Simulation summary

PBE predicts that rubidium zinc oxide (Rb2ZnO2) (I4/mmm, #139) has a net magnetic moment of 0.00 μB/atom.